Tl2In2Se3 (11-22) surface [P-62m, #189] by r2SCAN+rVV10 => specific surface energy 0.4 J m-2
Y2Ge [Imma, #74] by r²SCAN => heat of formation -0.8 eV/atom
LiBe4In4Al5Si6N20 [Pc, #7] by DD-r2SCANH with spin-orbit coupling => energy by which the lowest direct gap exceeds the band gap with the DD-r2SCANH functional 0.17 eV
Ag2TaSbO6 [Imma, #74] by the RPA on the volume (on r2SCAN's orbitals) => RPA equilibrium volume 13.85 Å³ per atom
RbAg2F4 [P21/m], (101) surface by r²SCAN => specific surface energy 0.2 J m-2
DyFe4Al8 [I4/mmm, #139] by r²SCAN => atomic volume 15 Å³ per atom
LiAlSe2 [I-42d] by HSEsol => magnetic moment 0.0 μB per atom
Ag2ZnSnS3 [Ama2, #40] by r2SCAN+rVV10 => heat of formation -0.5 eV/atom
InMoO3 [R-3, #148] by r2SCAN+U => heat of formation -1.9 eV/atom
cubic SrF2 [Fm-3m] by r2SCAN+rVV10 => modulus of rigidity (G) 36 GPa, E-modulus 94 GPa; vs lab value: shear modulus 34.91 GPa (fluorite, 295 K, Hill average of single-crystal constants, ultrasonic pulse), Young's modulus 90 GPa (cubic, polycrystal, 293 K)
La3Ni26 [P-3m1], double counting: fixed, bands: r2scan, kelvin: 600 by r2SCAN+DMFT at 600 K with a fixed double counting => DMFT magnetic-ion character of the band-edge states (lesser of the two edge values, 0 if there is no gap or a broad band defines it) 0.00 %
LaCuAl (10-10) surface [P-62m, #189] by r2SCAN+rVV10 => specific surface energy 1.3 J m-2
Pt2Al3Si [Pn-3m, #224] by r²SCAN => magnetic moment 0.0 μB per atom
ordered Rb3AsTe0.5Se1.5S2 [P-1, #2] by derived from DFT (r2SCAN) => band gap of the r2SCAN starting point for G0W0 1.85 eV
VCoP2 [P-3m1] by r²SCAN => computed band-gap energy 0.0 eV
V2O3 (vanadium sesquioxide) [P-1, #2] by r2SCAN+U => E(lowest non-FM order) − E(FM) -13 meV per magnetic atom
ZnGa4As4S [R3m, #160] by HSE => computed band-gap energy 1.4 eV
Ag3Ni2O6 [P63/mcm], (0001) surface by r²SCAN => ionization potential 4.0 eV
Nb10V14GaSn7H2 [Pmmm] by r²SCAN => atomic volume 16 Å³ per atom
HgNbSe3 [P21] by r2SCAN+rVV10 => heat of formation -0.7 eV/atom
La2SiN2S2 [P-1, #2] by r2SCAN+rVV10 => computed Eg^dir 2.86 eV
MoCr3C2 [P-3m1, #164] by r²SCAN => atomic volume 11 Å³ per atom
L10 FeNi (100) surface [P4/mmm, #123] by r²SCAN => specific surface energy 2.6 J m-2
Mg3Be4As4Se [R-3m, #166] by AFQMC on cohesion (against r2SCAN+rVV10) => AFQMC correction to E_coh -0.21 eV/atom
Ag2PdAl [P2/m] by r²SCAN => atomic volume 16 Å³ per atom
Fr4MnCl6 (11-20) surface [R-3c, #167], no spin by r2SCAN+U+rVV10 => ionization potential 5.1 eV
LiAg2Cl3 [P-3m1] by HSE => computed Eg^dir 3.47 eV
NiAs-type nickel(II) telluride [P6_3/mmc, #194] by r²SCAN => modulus of rigidity (G) 34 GPa, E-modulus 92 GPa
spinel zinc thioaluminate by r²SCAN => modulus of rigidity (G) 51 GPa, E-modulus 129 GPa
MgMo4O8 [C2] by r2SCAN+U (remark: not an altermagnet) => current spin polarization P (maximized over direction) 0.00 %, max. AM spin splitting 0.00 eV, average AM spin splitting 0.000 eV
cubic Ba2BiSbO6 (111) surface, another cut by r²SCAN => specific surface energy 1.4 J m-2
Mn2Ir (151) surface [Cmmm, #65] by r²SCAN => work function 4.5 eV